First-principles data

PBEsol run on NbWGe2Si2 [C2/m], (100) surface, 4.1 Å film finished: density of states within about 0.2 eV of the Fermi level = 0.874 states/eV per atom
PBEsol run on Nb₈In(110) surface [I4/mmm], 20.8 Å slab finished: density of states within about 0.2 eV of the Fermi level = 1.114 states/eV per atom
WC run on La₃MnGa₃Ge₂ [P-62m] (remark: not the ground state) finished: density of states within about 0.2 eV of the Fermi level = 0.523 states/eV per atom, spin polarisation near the Fermi level = -15.78 %, largest spin moment on one atom = 3.083 μB
WC run on Ca2ZnGa6 [C2/m] finished: density of states within about 0.2 eV of the Fermi level = 0.326 states/eV per atom
r2SCAN run on Ir4Pt5 [I4/mmm], (100) surface, 16.5 Å film finished: density of states within about 0.2 eV of the Fermi level = 1.480 states/eV per atom
PBEsol run on Sc3Rh2 [P-3m1], (0001) surface, 5.5 Å film finished: density of states within about 0.2 eV of the Fermi level = 0.672 states/eV per atom
HSEsol run on MgIn2 [Cm], (010) surface, 8.4 Å film (remark: doubtful) finished: density of states within about 0.2 eV of the Fermi level = 0.350 states/eV per atom
PBEsol run on ErCuPb [P6₃mc] finished: density of states within about 0.2 eV of the Fermi level = 2.681 states/eV per atom, spin polarisation near the Fermi level = -88.83 %, largest spin moment on one atom = 2.546 μB
optB86b-vdW run on hcp Ca(0001) surface [P6₃/mmc], 9.6 Å slab (remark: doubtful) finished: density of states within about 0.2 eV of the Fermi level = 1.630 states/eV per atom
PBEsol run on Hf₆SnC(11-20) surface [R-3], 12.7 Å slab finished: density of states within about 0.2 eV of the Fermi level = 0.907 states/eV per atom
HISS run on Ti₆Ru₅Ir(001) surface [Immm], 12.9 Å slab finished: density of states within about 0.2 eV of the Fermi level = 0.412 states/eV per atom
HSE06 run on Ru₃RhAl₄(100) surface [I4/mmm], 8.4 Å slab finished: density of states within about 0.2 eV of the Fermi level = 0.333 states/eV per atom
LDA run on AgAl₅(10-10) surface [P-3m1], 7.4 Å slab (remark: doubtful) finished: density of states within about 0.2 eV of the Fermi level = 0.364 states/eV per atom
HSE12 run on B2 ScPt(110) surface, 13.8 Å slab finished: density of states within about 0.2 eV of the Fermi level = 0.462 states/eV per atom
r2SCAN run on Co₃Cu₄(110) surface [Imm2], 10.1 Å slab finished: density of states within about 0.2 eV of the Fermi level = 0.566 states/eV per atom, spin polarisation near the Fermi level = -45.75 %, largest spin moment on one atom = 2.022 μB
r2SCAN run on BaMgAu [P-62m], (10-10) surface, 7.0 Å film finished: density of states within about 0.2 eV of the Fermi level = 0.691 states/eV per atom